{"formula": "α-cristobalite SiO2(101) with 4.9 single silanols per nm²", "case": "those unreacted O-H bonds that were held in place (6 per cell) around the step O-Hf(OMe)3* + H2O → O-Hf(OH)(OMe)2* + MeOH (earlier: Hf(OMe)4 monomer binds at O-H and loses OMe as MeOH), 1.6 nm² cell", "xc": "finite-field PBEsol", "remark": "not checked against measurements; the product may have lower forms; each bond is taken as a local mode", "integrated molar absorption coefficient summed over their IR stretching bands (after the step, field normal to the surface) [km/mol]": 572}